DFT results

Compound; Symmetry; Functional; Result
YNaCsCl5; No. 15; r2SCAN+rVV10; formation energy -2.47 eV per atom
Pt2Ni5Co5; No. 12; DFT (r2SCAN); "magnitude of ms(Co) with SOC 2.06 μB; magnitude of ms(Ni) with SOC 0.78 μB; magnitude of ms(Pt) with SOC 0.36 μB; total spin magnetization with SOC 13.89 μB per formula unit"
PdNiTaTi; No. 99; DFT (r2SCAN); "Ti 3d PDOS per atom integrated over occupied states 2.8; normalized first moment of the occupied Ti 3d projected density of states about EF -1.80 eV; Ta 5d PDOS per atom integrated over occupied states 4.1; normalized first moment of the occupied Ta 5d projected density of states about EF -2.36 eV; Ni 3d PDOS per atom integrated over occupied states 8.8; normalized first moment of the occupied Ni 3d projected density of states about EF -2.03 eV"
InRu5Sc6; No. 71; DFT (r2SCAN); DOS at the Fermi level 0.37 per eV per atom